compound, symmetry, method, result
NbScLaNaO6, "C2/m, no. 12", r2SCAN meta-GGA, average QTAIM atomic volume of Na 9.1 Å^3; average QTAIM atomic volume of La 17.5 Å^3; average QTAIM atomic volume of Sc 8.2 Å^3; average QTAIM atomic volume of Nb 8.9 Å^3; average QTAIM atomic volume of O 14.0 Å^3
Li2V(AsO4)(CO3), P21/m, r2SCAN meta-GGA, average QTAIM atomic volume of Li 3.6 Å^3; average QTAIM atomic volume of V 8.1 Å^3; average QTAIM atomic volume of C 3.5 Å^3; average QTAIM atomic volume of As 7.5 Å^3; average QTAIM atomic volume of O 16.0 Å^3
strontium calcium tin hydride SrCa2SnH2, "Cmcm, no. 63", r2SCAN meta-GGA, average QTAIM atomic volume of Sr 20.7 Å^3; average QTAIM atomic volume of Ca 16.2 Å^3; average QTAIM atomic volume of Sn 64.4 Å^3; average QTAIM atomic volume of H 11.7 Å^3
HfTi2Mn, Immm, r2SCAN meta-GGA, average QTAIM atomic volume of Hf 17.9 Å^3; average QTAIM atomic volume of Ti 13.5 Å^3; average QTAIM atomic volume of Mn 20.8 Å^3
Na-La-Ga compound NaLaGa4, "P-6m2, no. 187", r2SCAN meta-GGA, average QTAIM atomic volume of Na 8.5 Å^3; average QTAIM atomic volume of La 23.4 Å^3; average QTAIM atomic volume of Ga 23.8 Å^3
zirconium palladium arsenide Zr3Pd4As4, "Pm, no. 6", r2SCAN meta-GGA, average QTAIM atomic volume of Zr 14.1 Å^3; average QTAIM atomic volume of Pd 18.4 Å^3; average QTAIM atomic volume of As 21.2 Å^3
Cs-Y-Bi compound Cs3YBi2, "Ibam, no. 72", r2SCAN+rVV10, average QTAIM atomic volume of Cs 45.4 Å^3; average QTAIM atomic volume of Y 20.7 Å^3; average QTAIM atomic volume of Bi 69.6 Å^3
CaAgGa, P-6m2, r2SCAN meta-GGA, average QTAIM atomic volume of Ca 14.2 Å^3; average QTAIM atomic volume of Ag 27.2 Å^3; average QTAIM atomic volume of Ga 25.2 Å^3